DFT results

formula; functional; remark; top optical phonon [cm-1]
hexagonal perovskite CsVCl3; DFT (LDA); "not the ground state; without LO-TO splitting"; 351